compound	space group	system	functional	remark	calculated energy gap [eV]
Ta2NbWC4	R3m	(11-20) surface, 6.2 Å film	HSE	-	0.00
La-Y-Co compound LaYCo2	Amm2, No. 38	(010) facet, 4.0 Å thin film	GGA-PBEsol	-	0.00
CuGa2S3Br	P1, No. 1	-	TASK	-	1.81
Rh-Cu compound RhCu2	P-3m1, No. 164	(0001) facet, 6.3 Å thin film	r²SCAN	-	0.00
lead hafnium niobium oxide (Pb2HfNbO6)	Fm-3m, No. 225	-	PBEsol+DMFT	-	0.00
LuOBr	R-3m	-	LDA	-	3.57
Zr-Ag-Zn-Ga compound Zr12Ag2ZnGa	Fm-3, No. 202	-	BEEF-vdW	-	0.00
Sn2S2SeTe	Pm	sheet, 1 layer	rev-vdW-DF2	-	0.00
CeH2P2O6	P-3m1, No. 164	two-dimensional (2D) nanosheet, 2 monolayers	HSE06+D3	-	3.44
Ta-Ru-Cu compound TaRuCu2	I4/mmm, No. 139	(100) facet, 3.6 Å thin film	HSE	-	0.00
Pd2TeSeO6	Cm, No. 8	-	HSE	-	2.55
(110)-oriented Ge5Te6 surface	C2/m, No. 12	11.6 Å thin film	HSE	doubtful: the cells may differ in a second way, such as a distortion that only some of them made, so their differences needn't come from the stated change	0.55